DFT results

Formula  System  Theory  Remark  Result
a-SiO₂ terminated by OH at an areal density of 4.1 nm⁻²  band of the Si-O stretch of OH bonded to Si (mixed with the motion of the slab's own bonds; the lower in wavenumber of 2 such; 4 modes per cell) at the reacting site before the step O-H* + SiMe2(NMe2)2 → O-SiMe(NMe2)2* + CH4, 1.5 nm² cell  GGA-PBEsol  one small patch, and a learned potential made the glass  d_avg of the bonds involved in the stretching mode 1.632 angstrom
hydroxylated monoclinic HfO₂(1̄11) with terminal and bridging OH densities of 2.3 and 2.3 nm⁻² respectively  gain peak (mostly the C-H stretch of CH bonded to two C and Hf; the lower in wavenumber of 2 such) in the infrared difference spectrum (after less before, reacting groups only, field normal to the surface, 20 cm-1 line width) of the step O-H* + HfCp2Cl2 → O-Hf(C5H5)2Cl* + HCl, 1.3 nm² cell  r²SCAN+rVV10  such values missed their lab check in r2SCAN+rVV10; other bonds also changed, which the equation doesn't show; the product may have lower forms  harmonic vibrational wavenumber ν̃ 3202 cm-1